Relaxed structures from a DFT study of these cases:
- a 2-atom In cluster on β-Si3N4(10-10) with 4.5 NH2 and 4.5 NH per nm²
- a single In adatom on β-Si3N4(10-10) with 4.5 NH2 and 4.5 NH per nm²
- a 3-atom In cluster on β-Si3N4(10-10) with 4.5 NH2 and 4.5 NH per nm²
- a 4-atom In cluster on β-Si3N4(10-10) with 4.5 NH2 and 4.5 NH per nm²
- a 5-atom In cluster on β-Si3N4(10-10) with 4.5 NH2 and 4.5 NH per nm²
- a 6-atom In cluster on β-Si3N4(10-10) with 4.5 NH2 and 4.5 NH per nm²

They can include metastable forms and reference structures, such as a clean host or a free molecule. Learned potentials proposed many of the starting structures, and made any amorphous part.

A slab (H30In5N54Si36, net moment 1 μB), relaxed in PBEsol with the first 48 atoms held:
125
Lattice="11.5584 0 0 -1.5723 11.451 0 0 0 27.6" pbc="T T F"
H 10.956 0.417 2
H 8.768 2.326 2
H 6.58 4.234 2
H 4.391 6.142 2
H 2.203 8.051 2
H 0.014 9.96 2
H 4.838 0.961 3.159
H 2.649 2.87 3.159
H 0.461 4.778 3.159
H 9.831 6.686 3.159
H 7.642 8.595 3.159
H 5.454 10.504 3.159
Si 10.872 0.317 3.477
Si 8.683 2.225 3.477
Si 6.495 4.134 3.477
Si 4.306 6.042 3.477
Si 2.118 7.951 3.477
Si -0.071 9.859 3.477
N 5.232 0.477 3.956
N 9.247 0.663 3.975
N 3.044 2.386 3.956
N 7.058 2.571 3.975
N 0.855 4.294 3.956
N 4.87 4.48 3.975
N 10.225 6.203 3.956
N 2.681 6.388 3.975
N 8.037 8.111 3.956
N 0.493 8.297 3.975
N 5.848 10.02 3.956
N 9.863 10.205 3.975
N 0.355 1.511 4.179
N 9.725 3.42 4.179
N 7.536 5.328 4.179
N 5.348 7.237 4.179
N 3.159 9.145 4.179
N 0.971 11.054 4.179
Si 1.998 1.186 4.629
Si -0.19 3.095 4.629
Si 9.18 5.004 4.629
Si 6.991 6.912 4.629
Si 4.803 8.82 4.629
Si 2.614 10.729 4.629
Si 6.138 1.516 4.997
Si 3.95 3.425 4.997
Si 1.761 5.333 4.997
Si -0.427 7.242 4.997
Si 8.943 9.15 4.997
Si 6.754 11.059 4.997
N 5.068 2.507 5.95
N 7.867 10.139 5.946
N 7.248 0.598 5.95
N 2.885 4.428 5.952
N 0.692 6.329 5.962
N 10.06 8.232 5.957
N 2.126 1.276 6.364
N -0.059 3.182 6.368
N 9.311 5.078 6.363
N 7.12 6.993 6.363
N 4.936 8.902 6.362
N 2.746 10.81 6.358
Si 3.248 0.342 7.308
Si 1.051 2.26 7.327
Si 10.431 4.164 7.33
Si 8.249 6.078 7.316
Si 6.063 7.996 7.322
Si 3.867 9.892 7.319
Si 7.384 0.725 7.679
Si 5.216 2.639 7.673
Si 3.009 4.55 7.688
Si 0.824 6.455 7.697
Si 10.192 8.364 7.693
Si 8.003 10.272 7.676
N 9.019 0.4 8.134
N 4.655 4.212 8.145
N 9.637 9.945 8.149
N 6.844 2.307 8.172
N 2.464 6.12 8.186
N 0.269 8.028 8.201
N 4.138 1.443 8.306
N -0.184 5.211 8.312
N 9.152 7.144 8.323
N 6.964 9.063 8.322
N 4.76 10.974 8.308
N 0.163 1.226 8.403
N 9.548 3.131 8.423
N 2.044 3.267 8.369
N 7.351 5.041 8.383
N 5.174 6.964 8.414
N 2.973 8.855 8.388
N 0.782 10.775 8.383
H 2.785 2.578 8.675
Si 10.086 1.537 8.885
Si 7.917 3.477 8.887
Si 5.718 5.381 8.853
Si 3.539 7.29 8.89
Si 1.346 9.211 8.884
Si -0.85 11.094 8.893
H 4.357 1.096 9.249
H 9.447 6.736 9.211
H 7.316 8.626 9.175
H 4.999 10.627 9.239
H -0.042 4.925 9.288
N 9.955 1.185 10.56
N 7.789 3.327 10.633
N 5.635 5.131 10.555
N 3.416 7.176 10.646
N 1.346 9.028 10.614
N -0.909 10.764 10.584
H 9.045 0.913 10.95
H 4.843 4.56 10.893
H 2.593 7.798 10.887
H 9.708 10.953 10.945
In 1.503 3.181 10.958
H 7.144 4.072 10.966
H 0.385 9.12 10.975
H 8.688 3.338 11.119
H 4.24 7.577 11.104
H 1.874 9.788 11.069
H -0.254 11.346 11.13
H 10.543 1.684 11.234
H 5.806 5.898 11.204
In 6.373 1.363 11.643
In 3.478 1.542 12.26
In 2.611 5.452 12.341
In 4.725 3.768 13.481

A slab (H30In5N54Si36, net moment 1 μB), relaxed in rev-vdW-DF2 with the first 48 atoms held:
125
Lattice="11.5584 0 0 -1.5723 11.451 0 0 0 27.6" pbc="T T F"
H 10.956 0.417 2
H 8.768 2.326 2
H 6.58 4.234 2
H 4.391 6.142 2
H 2.203 8.051 2
H 0.014 9.96 2
H 4.838 0.961 3.159
H 2.649 2.87 3.159
H 0.461 4.778 3.159
H 9.831 6.686 3.159
H 7.642 8.595 3.159
H 5.454 10.504 3.159
Si 10.872 0.317 3.477
Si 8.683 2.225 3.477
Si 6.495 4.134 3.477
Si 4.306 6.042 3.477
Si 2.118 7.951 3.477
Si -0.071 9.859 3.477
N 5.232 0.477 3.956
N 9.247 0.663 3.975
N 3.044 2.386 3.956
N 7.058 2.571 3.975
N 0.855 4.294 3.956
N 4.87 4.48 3.975
N 10.225 6.203 3.956
N 2.681 6.388 3.975
N 8.037 8.111 3.956
N 0.493 8.297 3.975
N 5.848 10.02 3.956
N 9.863 10.205 3.975
N 0.355 1.511 4.179
N 9.725 3.42 4.179
N 7.536 5.328 4.179
N 5.348 7.237 4.179
N 3.159 9.145 4.179
N 0.971 11.054 4.179
Si 1.998 1.186 4.629
Si -0.19 3.095 4.629
Si 9.18 5.004 4.629
Si 6.991 6.912 4.629
Si 4.803 8.82 4.629
Si 2.614 10.729 4.629
Si 6.138 1.516 4.997
Si 3.95 3.425 4.997
Si 1.761 5.333 4.997
Si -0.427 7.242 4.997
Si 8.943 9.15 4.997
Si 6.754 11.059 4.997
N 7.248 0.6 5.955
N 5.068 2.509 5.957
N 2.884 4.43 5.957
N 0.693 6.33 5.964
N 10.059 8.23 5.961
N 7.863 10.136 5.951
N 2.117 1.279 6.37
N -0.066 3.188 6.373
N 9.298 5.081 6.366
N 7.112 6.996 6.366
N 4.925 8.906 6.364
N 2.735 10.814 6.364
Si 3.243 0.354 7.321
Si 1.047 2.27 7.338
Si 10.425 4.176 7.337
Si 8.244 6.087 7.325
Si 6.058 8.004 7.325
Si 3.863 9.903 7.326
Si 7.387 0.741 7.686
Si 5.214 2.65 7.686
Si 3.009 4.564 7.695
Si 0.827 6.472 7.702
Si 10.193 8.378 7.698
Si 8.006 10.286 7.68
N 9.025 0.418 8.135
N 9.643 9.963 8.147
N 6.848 2.325 8.186
N 4.653 4.225 8.162
N 2.469 6.14 8.195
N 0.273 8.047 8.202
N 4.144 1.449 8.314
N -0.193 5.235 8.308
N 9.15 7.16 8.32
N 6.956 9.082 8.319
N 4.759 10.989 8.313
N 0.165 1.244 8.433
N 9.548 3.152 8.445
N 2.015 3.302 8.375
N 7.352 5.063 8.416
N 5.172 6.979 8.425
N 2.973 8.879 8.415
N 0.784 10.797 8.419
H 2.69 2.648 8.815
Si 10.084 1.555 8.902
Si 7.917 3.495 8.916
Si 5.714 5.396 8.872
Si 3.541 7.311 8.908
Si 1.342 9.226 8.905
Si -0.855 11.107 8.915
H 4.346 1.11 9.26
H -0.14 5.02 9.308
H 9.328 6.843 9.272
H 7.181 8.735 9.25
H 4.966 10.66 9.258
N 9.929 1.195 10.58
N 5.617 5.152 10.581
N 1.323 9.023 10.637
N -0.947 10.763 10.606
N 7.801 3.336 10.665
N 3.453 7.203 10.67
H 4.742 4.734 10.925
H 2.656 7.825 10.938
H 9.001 0.977 10.951
H 7.117 4.029 11.011
H 0.364 9.046 11.001
H 9.666 10.939 10.961
In 1.361 3.358 11.106
H 4.3 7.58 11.107
H 1.817 9.786 11.119
H 8.693 3.421 11.157
H 5.896 5.911 11.203
H -0.3 11.314 11.185
H 10.492 1.711 11.26
In 6.38 1.241 11.73
In 3.443 1.662 12.235
In 2.531 5.606 12.557
In 4.762 3.856 13.577

A slab (H30In5N54Si36, net moment 1 μB), relaxed in PBEsol with the first 48 atoms held:
125
Lattice="11.5584 0 0 -1.5723 11.451 0 0 0 27.6" pbc="T T F"
H 10.956 0.417 2
H 8.768 2.326 2
H 6.58 4.234 2
H 4.391 6.142 2
H 2.203 8.051 2
H 0.014 9.96 2
H 4.838 0.961 3.159
H 2.649 2.87 3.159
H 0.461 4.778 3.159
H 9.831 6.686 3.159
H 7.642 8.595 3.159
H 5.454 10.504 3.159
Si 10.872 0.317 3.477
Si 8.683 2.225 3.477
Si 6.495 4.134 3.477
Si 4.306 6.042 3.477
Si 2.118 7.951 3.477
Si -0.071 9.859 3.477
N 5.232 0.477 3.956
N 9.247 0.663 3.975
N 3.044 2.386 3.956
N 7.058 2.571 3.975
N 0.855 4.294 3.956
N 4.87 4.48 3.975
N 10.225 6.203 3.956
N 2.681 6.388 3.975
N 8.037 8.111 3.956
N 0.493 8.297 3.975
N 5.848 10.02 3.956
N 9.863 10.205 3.975
N 0.355 1.511 4.179
N 9.725 3.42 4.179
N 7.536 5.328 4.179
N 5.348 7.237 4.179
N 3.159 9.145 4.179
N 0.971 11.054 4.179
Si 1.998 1.186 4.629
Si -0.19 3.095 4.629
Si 9.18 5.004 4.629
Si 6.991 6.912 4.629
Si 4.803 8.82 4.629
Si 2.614 10.729 4.629
Si 6.138 1.516 4.997
Si 3.95 3.425 4.997
Si 1.761 5.333 4.997
Si -0.427 7.242 4.997
Si 8.943 9.15 4.997
Si 6.754 11.059 4.997
N 7.257 0.6 5.954
N 5.07 2.509 5.955
N 2.885 4.423 5.953
N 0.693 6.328 5.954
N 10.063 8.24 5.956
N 7.874 10.144 5.955
N 2.101 1.265 6.361
N -0.073 3.187 6.361
N 9.305 5.099 6.362
N 7.118 7.013 6.362
N 4.926 8.93 6.362
N 2.723 10.819 6.359
Si 3.255 0.381 7.318
Si 1.067 2.292 7.318
Si 10.44 4.199 7.322
Si 8.253 6.11 7.319
Si 6.062 8.023 7.317
Si 3.87 9.931 7.323
Si 7.395 0.751 7.682
Si 5.207 2.653 7.685
Si 3.023 4.563 7.684
Si 0.837 6.469 7.683
Si 10.206 8.382 7.686
Si 8.017 10.295 7.684
N 9.041 0.431 8.148
N 6.851 2.333 8.169
N 4.669 4.241 8.166
N 2.481 6.147 8.169
N 0.294 8.053 8.157
N 9.667 9.974 8.164
N 4.165 1.448 8.295
N 1.976 3.36 8.297
N -0.212 5.269 8.314
N 9.166 7.173 8.313
N 6.986 9.08 8.296
N 4.785 10.995 8.303
N 0.174 1.282 8.428
N 9.553 3.184 8.43
N 7.358 5.078 8.404
N 5.157 6.999 8.401
N 2.979 8.918 8.432
N 0.798 10.817 8.431
Si 10.088 1.595 8.882
Si 7.911 3.501 8.882
Si 5.724 5.43 8.853
Si 3.519 7.338 8.884
Si 1.33 9.233 8.887
Si -0.839 11.16 8.862
H 0.026 4.896 9.237
H 9.412 6.791 9.225
H 4.043 1.381 9.315
H 2.144 3.063 9.27
H 7.025 8.853 9.287
H 4.531 11.034 9.29
N 10.004 1.282 10.591
N 7.763 3.363 10.598
N 5.615 5.314 10.627
N 3.427 7.171 10.602
N 1.049 9.102 10.598
N -0.901 11.078 10.632
H -0.548 10.152 10.941
H 9.697 11.321 10.943
H 9.056 1.209 10.965
H 7.084 2.715 11.013
H 6.532 5.048 11.02
H 5.23 6.196 11.003
H 2.897 6.403 11.03
H 1.13 8.159 10.981
H 10.551 1.925 11.182
H 8.575 3.504 11.198
H 3.437 8.002 11.19
H 1.585 9.757 11.185
In 2.054 1.183 11.662
In 4.184 3.729 11.715
In 1.359 3.945 11.903
In 4.72 0.924 12.461
In 6.191 3.01 13.944

A slab (H30In5N54Si36, net moment 1 μB), relaxed in rev-vdW-DF2 with the first 48 atoms held:
125
Lattice="11.5584 0 0 -1.5723 11.451 0 0 0 27.6" pbc="T T F"
H 10.956 0.417 2
H 8.768 2.326 2
H 6.58 4.234 2
H 4.391 6.142 2
H 2.203 8.051 2
H 0.014 9.96 2
H 4.838 0.961 3.159
H 2.649 2.87 3.159
H 0.461 4.778 3.159
H 9.831 6.686 3.159
H 7.642 8.595 3.159
H 5.454 10.504 3.159
Si 10.872 0.317 3.477
Si 8.683 2.225 3.477
Si 6.495 4.134 3.477
Si 4.306 6.042 3.477
Si 2.118 7.951 3.477
Si -0.071 9.859 3.477
N 5.232 0.477 3.956
N 9.247 0.663 3.975
N 3.044 2.386 3.956
N 7.058 2.571 3.975
N 0.855 4.294 3.956
N 4.87 4.48 3.975
N 10.225 6.203 3.956
N 2.681 6.388 3.975
N 8.037 8.111 3.956
N 0.493 8.297 3.975
N 5.848 10.02 3.956
N 9.863 10.205 3.975
N 0.355 1.511 4.179
N 9.725 3.42 4.179
N 7.536 5.328 4.179
N 5.348 7.237 4.179
N 3.159 9.145 4.179
N 0.971 11.054 4.179
Si 1.998 1.186 4.629
Si -0.19 3.095 4.629
Si 9.18 5.004 4.629
Si 6.991 6.912 4.629
Si 4.803 8.82 4.629
Si 2.614 10.729 4.629
Si 6.138 1.516 4.997
Si 3.95 3.425 4.997
Si 1.761 5.333 4.997
Si -0.427 7.242 4.997
Si 8.943 9.15 4.997
Si 6.754 11.059 4.997
N 7.254 0.598 5.958
N 5.069 2.511 5.96
N 2.885 4.424 5.958
N 0.692 6.324 5.957
N 10.061 8.235 5.96
N 7.874 10.141 5.959
N 2.093 1.262 6.368
N -0.074 3.19 6.366
N 9.297 5.1 6.364
N 7.109 7.016 6.364
N 4.916 8.928 6.365
N 2.716 10.818 6.365
Si 3.248 0.38 7.329
Si 1.061 2.293 7.331
Si 10.438 4.203 7.329
Si 8.248 6.114 7.324
Si 6.055 8.024 7.324
Si 3.864 9.931 7.33
Si 7.395 0.756 7.688
Si 5.208 2.662 7.694
Si 3.028 4.57 7.694
Si 0.841 6.477 7.688
Si 10.21 8.391 7.691
Si 8.019 10.3 7.69
N 9.043 0.438 8.151
N 6.854 2.341 8.174
N 4.672 4.248 8.189
N 2.485 6.155 8.176
N 0.301 8.064 8.155
N 9.672 9.983 8.171
N 4.167 1.45 8.301
N 1.987 3.357 8.305
N -0.207 5.275 8.307
N 9.164 7.183 8.308
N 6.978 9.089 8.306
N 4.782 10.999 8.311
N 9.555 3.194 8.447
N 7.358 5.091 8.422
N 5.155 7.008 8.416
N 0.173 1.292 8.46
N 2.98 8.929 8.454
N 0.8 10.825 8.464
Si 10.083 1.602 8.903
Si 7.911 3.514 8.891
Si 5.725 5.442 8.884
Si 3.518 7.346 8.901
Si 1.329 9.237 8.907
Si -0.841 11.166 8.895
H 4.078 1.358 9.32
H 2.174 3.039 9.263
H -0.171 5.06 9.305
H 9.177 6.986 9.307
H 6.88 8.986 9.314
H 4.561 11.007 9.307
N 9.951 1.269 10.607
N 7.751 3.369 10.609
N 3.423 7.186 10.62
N 1.03 9.06 10.613
N 5.632 5.342 10.658
N -0.917 11.068 10.665
H 9.006 1.107 10.955
H 7.122 2.655 10.986
H 5.258 6.219 11.045
H 1.052 8.103 10.965
H -0.575 10.145 10.979
H 9.684 11.288 10.981
H 6.543 5.077 11.053
H 2.893 6.427 11.056
H 10.443 1.91 11.241
H 8.577 3.485 11.195
H 3.444 8.014 11.207
H 1.572 9.664 11.242
In 1.226 4.038 11.744
In 2.025 1.211 11.808
In 4.131 3.726 11.812
In 4.79 0.867 12.446
In 6.471 2.977 13.85

A slab (H30In6N54Si36), relaxed in r2SCAN+rVV10 with the first 48 atoms held:
126
Lattice="11.5584 0 0 -1.5723 11.451 0 0 0 27.6" pbc="T T F"
H 10.956 0.417 2
H 8.768 2.326 2
H 6.58 4.234 2
H 4.391 6.142 2
H 2.203 8.051 2
H 0.014 9.96 2
H 4.838 0.961 3.159
H 2.649 2.87 3.159
H 0.461 4.778 3.159
H 9.831 6.686 3.159
H 7.642 8.595 3.159
H 5.454 10.504 3.159
Si 10.872 0.317 3.477
Si 8.683 2.225 3.477
Si 6.495 4.134 3.477
Si 4.306 6.042 3.477
Si 2.118 7.951 3.477
Si -0.071 9.859 3.477
N 5.232 0.477 3.956
N 9.247 0.663 3.975
N 3.044 2.386 3.956
N 7.058 2.571 3.975
N 0.855 4.294 3.956
N 4.87 4.48 3.975
N 10.225 6.203 3.956
N 2.681 6.388 3.975
N 8.037 8.111 3.956
N 0.493 8.297 3.975
N 5.848 10.02 3.956
N 9.863 10.205 3.975
N 0.355 1.511 4.179
N 9.725 3.42 4.179
N 7.536 5.328 4.179
N 5.348 7.237 4.179
N 3.159 9.145 4.179
N 0.971 11.054 4.179
Si 1.998 1.186 4.629
Si -0.19 3.095 4.629
Si 9.18 5.004 4.629
Si 6.991 6.912 4.629
Si 4.803 8.82 4.629
Si 2.614 10.729 4.629
Si 6.138 1.516 4.997
Si 3.95 3.425 4.997
Si 1.761 5.333 4.997
Si -0.427 7.242 4.997
Si 8.943 9.15 4.997
Si 6.754 11.059 4.997
N 2.876 4.418 5.949
N 0.684 6.324 5.944
N 10.053 8.226 5.943
N 7.873 10.144 5.945
N 7.26 0.605 5.952
N 5.068 2.512 5.952
N 2.127 1.274 6.358
N -0.066 3.184 6.36
N 9.305 5.099 6.359
N 7.104 7 6.353
N 4.901 8.896 6.352
N 2.726 10.809 6.357
Si 3.248 0.358 7.316
Si 1.071 2.276 7.307
Si 10.443 4.201 7.308
Si 8.238 6.1 7.306
Si 6.037 7.994 7.305
Si 3.852 9.894 7.314
Si 7.378 0.724 7.68
Si 5.19 2.647 7.68
Si 3.006 4.566 7.676
Si 0.825 6.475 7.668
Si 10.189 8.369 7.662
Si 7.995 10.269 7.669
N 2.458 6.147 8.137
N 0.269 8.055 8.125
N 9.638 9.945 8.133
N 9.031 0.405 8.164
N 6.836 2.313 8.162
N 4.643 4.228 8.159
N 4.149 1.438 8.303
N 1.965 3.35 8.303
N -0.207 5.259 8.295
N 9.153 7.163 8.276
N 6.949 9.072 8.262
N 4.762 10.974 8.28
N 0.174 1.233 8.374
N 9.541 3.163 8.388
N 7.344 5.067 8.38
N 5.154 6.973 8.388
N 2.966 8.881 8.409
N 0.783 10.789 8.405
Si 10.099 1.589 8.806
Si 7.902 3.495 8.816
Si -0.857 11.101 8.838
Si 5.707 5.403 8.86
Si 3.524 7.299 8.881
Si 1.332 9.2 8.867
H 4.389 1.079 9.218
H 2.271 2.944 9.177
H 0.07 4.88 9.189
H 9.116 7.023 9.275
H 6.806 9.021 9.267
H 4.86 10.739 9.265
N -1.089 10.921 10.543
N 10.019 1.496 10.579
N 7.81 3.317 10.577
N 5.683 5.146 10.574
N 3.473 6.988 10.572
N 1.236 8.883 10.555
H 10.654 0.734 10.865
H 6.907 3.728 10.863
H 4.742 5.259 10.944
H 9.95 10.127 10.896
H 10.409 2.337 10.997
H 8.516 3.881 11.045
H 2.56 7.186 10.968
H 0.32 8.835 10.974
H 6.26 5.812 11.082
H 4.159 7.51 11.113
H 1.865 9.393 11.165
H -0.358 11.18 11.191
In 7.965 1.214 11.664
In 6.993 9.396 11.941
In 4.418 10.541 12.261
In 9.616 0.236 14.102
In 6.856 0.83 14.486
In 6.788 9.131 14.781

A slab (H30In6N54Si36), relaxed in r2SCAN+rVV10 with the first 48 atoms held:
126
Lattice="11.5584 0 0 -1.5723 11.451 0 0 0 27.6" pbc="T T F"
H 10.956 0.417 2
H 8.768 2.326 2
H 6.58 4.234 2
H 4.391 6.142 2
H 2.203 8.051 2
H 0.014 9.96 2
H 4.838 0.961 3.159
H 2.649 2.87 3.159
H 0.461 4.778 3.159
H 9.831 6.686 3.159
H 7.642 8.595 3.159
H 5.454 10.504 3.159
Si 10.872 0.317 3.477
Si 8.683 2.225 3.477
Si 6.495 4.134 3.477
Si 4.306 6.042 3.477
Si 2.118 7.951 3.477
Si -0.071 9.859 3.477
N 5.232 0.477 3.956
N 9.247 0.663 3.975
N 3.044 2.386 3.956
N 7.058 2.571 3.975
N 0.855 4.294 3.956
N 4.87 4.48 3.975
N 10.225 6.203 3.956
N 2.681 6.388 3.975
N 8.037 8.111 3.956
N 0.493 8.297 3.975
N 5.848 10.02 3.956
N 9.863 10.205 3.975
N 0.355 1.511 4.179
N 9.725 3.42 4.179
N 7.536 5.328 4.179
N 5.348 7.237 4.179
N 3.159 9.145 4.179
N 0.971 11.054 4.179
Si 1.998 1.186 4.629
Si -0.19 3.095 4.629
Si 9.18 5.004 4.629
Si 6.991 6.912 4.629
Si 4.803 8.82 4.629
Si 2.614 10.729 4.629
Si 6.138 1.516 4.997
Si 3.95 3.425 4.997
Si 1.761 5.333 4.997
Si -0.427 7.242 4.997
Si 8.943 9.15 4.997
Si 6.754 11.059 4.997
N 5.069 2.512 5.949
N 2.875 4.416 5.949
N 0.684 6.325 5.944
N 10.055 8.231 5.941
N 7.871 10.142 5.949
N 7.262 0.603 5.952
N 2.12 1.271 6.354
N -0.067 3.184 6.361
N 9.302 5.094 6.359
N 7.114 7.012 6.359
N 4.907 8.901 6.354
N 2.717 10.801 6.353
Si 3.243 0.353 7.309
Si 1.07 2.273 7.305
Si 10.44 4.198 7.307
Si 8.239 6.099 7.309
Si 6.041 8.001 7.314
Si 3.848 9.894 7.312
Si 7.375 0.721 7.681
Si 5.186 2.642 7.676
Si 3.004 4.561 7.676
Si 0.821 6.472 7.669
Si 10.19 8.367 7.661
Si 7.996 10.272 7.673
N 2.454 6.142 8.133
N 0.264 8.05 8.136
N 9.638 9.944 8.131
N 9.03 0.405 8.174
N 6.833 2.311 8.156
N 4.642 4.225 8.158
N 4.14 1.439 8.281
N 1.956 3.352 8.306
N -0.216 5.258 8.308
N 9.162 7.155 8.286
N 6.955 9.073 8.281
N 4.758 10.973 8.272
N 0.173 1.231 8.37
N 9.537 3.16 8.386
N 7.345 5.063 8.383
N 5.154 6.972 8.391
N 2.962 8.876 8.402
N 0.78 10.784 8.398
Si 10.102 1.591 8.811
Si 7.897 3.487 8.812
Si -0.858 11.101 8.834
Si 5.705 5.399 8.857
Si 3.519 7.296 8.875
Si 1.331 9.2 8.871
H 0.153 4.811 9.137
H 4.296 1.143 9.242
H 2.259 2.949 9.184
H 9.382 6.81 9.209
H 6.784 9.051 9.278
H 4.66 10.902 9.282
N -1.097 10.926 10.543
N 10.034 1.521 10.58
N 7.79 3.301 10.575
N 5.677 5.133 10.57
N 3.459 6.971 10.564
N 1.248 8.89 10.559
H 6.88 3.713 10.848
H 10.658 0.756 10.879
H 4.736 5.202 10.946
H 10.016 10.08 10.868
H 10.423 2.366 10.991
H 2.551 7.201 10.956
H 0.339 8.812 10.987
H 8.486 3.873 11.05
H 6.244 5.793 11.094
H 4.154 7.47 11.112
H 1.862 9.434 11.16
H -0.349 11.189 11.172
In 7.969 1.22 11.656
In 4.748 0.81 11.924
In 5.007 10.103 12.171
In 6.574 2.364 14.181
In 6.453 11.383 14.415
In 4.502 0.37 14.75

A slab (H30In6N54Si36), relaxed in r2SCAN+rVV10 with the first 48 atoms held:
126
Lattice="11.5584 0 0 -1.5723 11.451 0 0 0 27.6" pbc="T T F"
H 10.956 0.417 2
H 8.768 2.326 2
H 6.58 4.234 2
H 4.391 6.142 2
H 2.203 8.051 2
H 0.014 9.96 2
H 4.838 0.961 3.159
H 2.649 2.87 3.159
H 0.461 4.778 3.159
H 9.831 6.686 3.159
H 7.642 8.595 3.159
H 5.454 10.504 3.159
Si 10.872 0.317 3.477
Si 8.683 2.225 3.477
Si 6.495 4.134 3.477
Si 4.306 6.042 3.477
Si 2.118 7.951 3.477
Si -0.071 9.859 3.477
N 5.232 0.477 3.956
N 9.247 0.663 3.975
N 3.044 2.386 3.956
N 7.058 2.571 3.975
N 0.855 4.294 3.956
N 4.87 4.48 3.975
N 10.225 6.203 3.956
N 2.681 6.388 3.975
N 8.037 8.111 3.956
N 0.493 8.297 3.975
N 5.848 10.02 3.956
N 9.863 10.205 3.975
N 0.355 1.511 4.179
N 9.725 3.42 4.179
N 7.536 5.328 4.179
N 5.348 7.237 4.179
N 3.159 9.145 4.179
N 0.971 11.054 4.179
Si 1.998 1.186 4.629
Si -0.19 3.095 4.629
Si 9.18 5.004 4.629
Si 6.991 6.912 4.629
Si 4.803 8.82 4.629
Si 2.614 10.729 4.629
Si 6.138 1.516 4.997
Si 3.95 3.425 4.997
Si 1.761 5.333 4.997
Si -0.427 7.242 4.997
Si 8.943 9.15 4.997
Si 6.754 11.059 4.997
N 5.072 2.507 5.946
N 2.875 4.413 5.945
N 0.689 6.326 5.949
N 10.06 8.232 5.946
N 7.871 10.14 5.947
N 7.262 0.603 5.953
N 2.101 1.273 6.354
N -0.074 3.191 6.355
N 9.297 5.108 6.357
N 7.106 7.02 6.358
N 4.907 8.921 6.357
N 2.704 10.807 6.355
Si 3.234 0.374 7.306
Si 1.056 2.284 7.308
Si 10.427 4.194 7.306
Si 8.237 6.11 7.309
Si 6.043 8.014 7.311
Si 3.853 9.919 7.307
Si 7.386 0.743 7.681
Si 5.2 2.643 7.672
Si 3.01 4.552 7.67
Si 0.827 6.462 7.675
Si 10.195 8.379 7.668
Si 8 10.282 7.671
N 4.655 4.224 8.124
N 2.472 6.137 8.141
N 0.283 8.054 8.141
N 9.644 9.961 8.127
N 9.025 0.408 8.166
N 6.843 2.324 8.179
N 4.163 1.433 8.265
N 1.968 3.35 8.286
N -0.217 5.258 8.291
N 9.16 7.172 8.277
N 6.959 9.08 8.284
N 4.767 10.988 8.281
N 0.161 1.261 8.39
N 9.521 3.157 8.364
N 7.33 5.089 8.389
N 5.145 6.994 8.39
N 2.962 8.905 8.407
N 0.769 10.813 8.41
Si 10.086 1.591 8.843
Si 7.895 3.523 8.843
Si 5.68 5.415 8.835
Si 1.328 9.241 8.831
Si 3.504 7.322 8.863
Si -0.875 11.132 8.852
H -0.045 4.945 9.237
H 4.436 11.1 9.234
H 4.132 1.282 9.271
H 2.069 3.093 9.262
H 9.146 7.01 9.273
H 6.693 9.135 9.257
N 5.418 5.227 10.517
N 9.951 1.498 10.564
N 7.872 3.449 10.621
N 3.247 7.212 10.568
N 1.223 9.116 10.601
N -0.993 10.824 10.551
H 8.741 2.97 10.896
H 5.203 4.303 10.876
H 3.499 6.298 10.926
H 1.503 8.176 10.892
H 0.269 9.367 10.884
H 9.63 10.686 10.906
H 9.402 0.768 11
H 7.87 4.383 11.018
H 10.767 1.715 11.121
H 3.774 7.894 11.112
H 1.077 0.023 11.158
H 5.895 5.78 11.216
In 2.592 10.474 11.84
In 3.614 1.708 11.909
In 5.367 10.909 11.941
In 6.506 2.311 12.311
In 2.107 3.928 12.801
In 4.885 4.092 13.866
